{"compound": "elementary step SiCl₂CH₂CHCH₂* + * → CH₂CHCH₂* + SiCl₂* on Si-terminated CoSi₂(111)", "method": "optB88-vdW//rev-vdW-DF2", "remark": "not checked against measurements", "ΔE of reaction with adsorbates at infinite separation [eV]": 0.23}
{"compound": "α-cristobalite SiO2(101) with 4.9 single silanols per nm²", "system": "reaction O-H* + SiMe3Cl + H2O → O-SiMe3* + HCl + H2O (first ligand exchange), 1.63 nm² cell", "method": "r²SCAN+rVV10", "product-state bond length of the newly formed Si–O bond [Å]": 1.67}
{"compound": "a-SiO₂ on a-InGaZnO₄", "system": "mean line of the regular Zn atoms inside the amorphous InGaZnO4 in a stack", "method": "r²SCAN ΔSCF on HSE06 geometries", "remark": "one small model of the interface", "Zn 2p3/2 binding energy relative to the valence band maximum of amorphous InGaZnO₄, calibrated to one measured peak [eV]": 1019.91}
{"compound": "free-standing (110) film of 7 cation layers cut from zinc blende (F-43m) AlN", "system": "pristine surface, indexed using lattice parameters 4.4, 4.4 and 4.4 Å", "method": "r²SCAN+rVV10", "remark": "not checked against measurements", "mean cation Bader charge Q_B in cation layer 1 from the surface, averaged over the upper and lower faces [e]": 2.35, "mean cation Bader charge Q_B in cation layer 2 from the surface, averaged over the upper and lower faces [e]": 2.41, "mean cation Bader charge Q_B in cation layer 3 from the surface, averaged over the upper and lower faces [e]": 2.40, "mean cation Bader charge Q_B in cation layer 4 from the surface, averaged over the upper and lower faces [e]": 2.40}
{"compound": "fragmentation of an isolated SiCl₂(NH₃) molecule into SiCl₂⁻ and NH₃ upon electron attachment", "method": "r²SCAN-D4//ωB97X-D3(BJ)", "remark": "not checked against measurements", "E_th (thermochemical, 0 K) [eV]": -0.43}
{"compound": "the gas-phase reaction Ni(CO)3(CNMe) → Ni(CO)3 + CNMe", "system": "CNMe: methyl isocyanide", "method": "CCSD(T)//PBE0-D3(BJ)", "bond dissociation enthalpy, ΔH_298 [kJ mol⁻¹]": 140.3}
{"compound": "uncharged 180° domain wall in an NbOI2-type monolayer of NbOI2", "system": "started between two pairs of chains, two walls per 4 cells", "method": "r²SCAN+rVV10", "remark": "not checked against measurements; the wall may be at a saddle, and functionals differ widely", "DW energy E_DW (negative if the striped state is preferred) [meV/Å]": 0.05, "wall width (from the steepest gradient between rows) [Å]": 4.4, "ratio of the peak polar displacement between domain walls to that of the monodomain layer": 1}
{"compound": "anatase TiO2", "space_group": "I41/amd", "system": "Al on Ti's site next to F on O's site, charge 0", "method": "r2SCAN meta-GGA", "remark": "such values missed their lab check, which had only other elements", "initial-state Ti 2p BE shift vs. pristine bulk (one atom, 2.6 Å from defect center) [eV]": 0.00, "initial-state Ti 2p BE shift vs. pristine bulk (one atom, 3.0 Å from defect center) [eV]": -0.02, "initial-state Ti 2p core-level binding-energy shift relative to the perfect crystal, averaged over 2 atoms 3.2 Å from the defect center [eV]": -0.06, "initial-state Ti 2p BE shift vs. pristine bulk (one atom, 3.5 Å from defect center) [eV]": 0.05, "initial-state Ti 2p BE shift vs. pristine bulk (one atom, 5.3 Å from defect center) [eV]": 0.17}